Computed values

Compound & Space group & Theory & Elastic constant (C11) [GPa] & Elastic constant (C12) [GPa] & Elastic constant (C13) [GPa] & Elastic constant (C33) [GPa] & Elastic constant (C44) [GPa] & Elastic constant (C14) [GPa] \\
\hline
Ca3(AsO4)2 & R-3m & r2SCAN & 159 & 61.7 & 73.7 & 254 & 3.5 & 8.9 \\